Computed values

Formula & Symmetry & Method & Calculated band gap [eV] \\
\hline
SrPdO3 & Cmcm & TASK & 0.88 \\
TaMn4Ru & F-43m & HSE06 hybrid DFT & 0.00 \\